Simulation summary

OsSr$_2$O$_6$ (space group P$\bar{3}$) / HSE06 / V/N: 12.8 Å³/atom
Al$_2$InNAs$_2$ (space group Immm) / PET-OMAD-S (machine-learned potential) / Voigt–Reuss–Hill shear modulus: 36.20 GPa / VRH Young's modulus: 96.80 GPa / Hill-averaged Poisson ratio: 0.337 / longitudinal sound velocity v$_l$ (polycrystalline): 5.033 km s⁻¹ / isotropic aggregate V$_S$: 2.495 km s⁻¹ / elastic Debye temperature θ$_D$: 332.0 K
half-Heusler CoTiAs (space group F$\bar{4}$3m) / PET-OMat-S+D3(BJ) (machine-learned potential) / longitudinal sound velocity v$_l$ (polycrystalline): 6.449 km s⁻¹ / isotropic aggregate V$_S$: 3.577 km s⁻¹ / elastic Debye temperature θ$_D$: 490.2 K
C54-TiSi$_2$, uniaxial strain ε = +1.2% along [100] / PBEsol (remark: without LO-TO splitting) / highest-frequency Γ mode without LO–TO splitting: 437 cm-1
Mg2CdZnO4 (space group R3m) / MACE-MPA-0 (machine-learned potential) / bulk modulus B$_0$: 149 GPa
GaAl$_3$P$_2$Sb$_2$ (space group C2) / PBEsol / heat of formation: -0.30 eV atom⁻¹
Sc$_2$Hg$_2$Ag$_2$TeS$_5$ (space group P1) / HSE06 / calculated bandgap: 1.57 eV
AuBiOTe (space group Cmme), at 3 GPa / HSE06 (remark: without LO-TO splitting) / highest-frequency Γ mode without LO–TO splitting: 390 cm-1